Calculated properties

- FrV2Cl8 in C2/m: HSE06 sizes of the largest moments within atomic spheres (V) 1.68 μB
- calcium gold fluoride CaAuF6 in P-1, #2: r2SCAN field gradient Vzz (Au) -17.3 ×10²¹ V/m², field gradient's asymmetry (Au) 0.04
- indium titanium bromide InTi2Br8 in C2/m, #12: r2SCAN+U+rVV10 shifted to the HSE06 gap direct absorption at 589 nm 3.3 per μm
- Ti3VGa2 intermetallic in Cmmm, #65: r2SCAN + SOC magnetic anisotropy constant 0.023 MJ/m³, magnetic anisotropy energy 0.013 meV per magnetic atom
- potassium osmium bromide K2OsBr6 in C2/m, #12, 189Os nuclear gamma resonance (NGR) spectrum: r2SCAN+rVV10 quadrupole coupling (Os) 24.71 mm/s, field gradient Vzz (Os) 34.7 ×10²¹ V/m², field gradient's asymmetry (Os) 0.10
- CuY3GeS7 in P63, #173: r2SCAN + SOC undoped carriers of each sign (900 K) 5.4e+14 per cm³
- MnNi2Ir intermetallic in P4/mmm, #123: r2SCAN field gradient Vzz (Mn) 1.36 ×10²¹ V/m², quadrupole coupling size (Mn) 10.8 MHz, highest NQR line (Mn) 3.25 MHz
- LaC2IO6 in C2/c, #15, at 300 K: r2SCAN median speed (heat carriers along the worst direction) 1.9 km/s, median lifetime (heat carriers along the worst direction) 6.2 ps
- lanthanum gold antimonide LaAu2Sb in Pmmn, #59, 197Au nuclear gamma resonance (NGR) spectrum: r2SCAN quadrupole splitting (Au) 1.96 mm/s, field gradient Vzz (Au) 17.7 ×10²¹ V/m², field gradient's asymmetry (Au) 0.53
- C11H16Cl3N5Pd in P-1, O on Cl's site, site 2i at 0.05 0.89 0.79, in equilibrium with the phases into which the crystal would decompose: r2SCAN+rVV10 with HSE06 band edges formation energy with Fermi level at valence band top (charge 0) 0.21 eV
- copper niobium oxide CuNb13O33 in C2/m, #12, W_Nb, site 4i at 0.07 0 0.73, in the growth that favours it most: r2SCAN with HSE06 band edges (remark: further charges may be stable; By its imaginary polar vibration the perfect crystal would distort at 0 K, and these numbers are for the undistorted form) formation energy with Fermi level at valence band top (charge +1) -1.12 eV, formation energy with Fermi level at valence band top (charge 0) 0.85 eV
- potassium magnesium iridium oxide K3MgIr2O9 in P63/mmc, #194, 193Ir nuclear gamma resonance (NGR) spectrum: r2SCAN quadrupole splitting (Ir) -2.29 mm/s, field gradient Vzz (Ir) -14.8 ×10²¹ V/m², field gradient's asymmetry (Ir) 0.15
- AuTi4GeN2 in P-6m2, #187, 197Au nuclear gamma resonance (NGR) spectrum: r2SCAN quadrupole splitting (Au) -3.43 mm/s, field gradient Vzz (Au) -32.4 ×10²¹ V/m², field gradient's asymmetry (Au) 0.00
- FeNi in C2/m: r2SCAN + SOC magnetic anisotropy constant 0.52 MJ/m³, magnetic anisotropy energy 0.036 meV per magnetic atom, magnetic anisotropy field 0.70 T, magnetic hardness parameter 0.43, bound on the energy product 645 kJ/m³ [measured: FeNi (L1_0, P4/mmm): magnetic anisotropy constant 1.3 MJ/m³ (uniaxial Ku, partially ordered, order parameter 0.4)]
- seligmannite (CuPbAsS3), on the r2SCAN structure: G0W0 from r2SCAN theoretical least direct gap 1.78 eV [measured: band gap 1.31 eV (orthorhombic)]
- zinc titanium oxide ZnTiO3 in Cmc21, #36: r2SCAN hole polaron mass 5.7 m_e